Computed values

According to r2SCAN with HSE06 band edges, a Be₃Al electrode on a-SiO₂ (remark: a learned potential made the glass; doubtful) has a p-type SBH of 5.40 eV.
At the r2SCAN+rVV10 level, W(110) (Im3̄m) grown on InAs(110) (F4̄3m) (remark: this method failed a lab check: work of separation) shows a W_sep of 2.29 J m⁻².
According to r2SCAN+rVV10, SrTa₂O₆(100) (Pnma) grown on Si₃N₄(101̄0) (P31c) has a W_sep of 3.12 J m⁻², a minimum atom–atom distance between film and substrate of 1.66 Å and a dipole-induced potential shift at the interface of -2.62 eV.
At the r2SCAN+rVV10 level, Si(110) (Fd3̄m) grown on SiO₂(101̄0) (P3₂21) shows a minimum atom–atom distance between film and substrate of 1.63 Å.
At the r2SCAN+rVV10 with HSE06 band edges level, a SrTiO₃(100) (Pm3̄m)/Cu₃NbSe₄(100) (P4̄3m) heterostructure shows a valence band discontinuity ΔE_v (positive if higher in SrTiO₃) of -1.21 eV and a conduction band discontinuity ΔE_c (positive if higher in SrTiO₃) of -0.0279 eV.
At the DFT (r2SCAN) level, MoPt2-type VPt₂(001) shows a work function of 5.1 eV.
According to DFT (r2SCAN), T2-Ta₅SiB₂ (space group I4/mcm, tetragonal) has a modulus of rigidity of 178 GPa and an elastic modulus of 434 GPa.
According to r2SCAN+rVV10, SrHBr(001) (P4/nmm) grown on AgIn₅Se₈(001) (P4̄2m) has a W_sep of 0.351 J m⁻², a minimum atom–atom distance between film and substrate of 3.00 Å and a dipole-induced potential shift at the interface of -0.0128 eV.